Computed values

formula & symmetry & system & functional & remark & surface energy [J/m2] \\
\hline
Mg2ZnO3 & P-3m1 & (10-10) surface, 10.4 Å film & PBE+D3(BJ) & doubtful: it includes the strain energy of another functional's geometry & 3.06 \\
orthorhombic TaTiGe$_2$Si$_2$ & F222, No. 22 & (110) facet, film thickness 6.3 Å & vdW-DF & doubtful: it includes the strain energy of another functional's geometry & 1.38 \\
C40 niobium disilicide & - & (0001) facet, film thickness 8.8 Å & PET-OMAD-S (machine-learned potential) & - & 2.13 \\
Cd3SSeTe (11-20) surface & P3m1 & slab thickness = 4.4 Å & PBEsol+D3(BJ) & doubtful: it includes the strain energy of another functional's geometry & 0.43 \\